| Formula | Symmetry | Theory | Result | expt. |
|---|---|---|---|---|
| CaBaAs2O7 | C2, #5 | r2SCAN+rVV10 | density 4.20 g/cm³; crystal binding energy relative to isolated atoms 5.05 eV atom⁻¹ | - |
| indium monoselenide | P3m1, #156 | r2SCAN+rVV10 | density 5.26 g/cm³; signed distance to the hull of all other phases (positive above) 142 meV per atom; crystal binding energy relative to isolated atoms 3.19 eV atom⁻¹ | InSe (phase not stated): density 5.55 g/cm³ |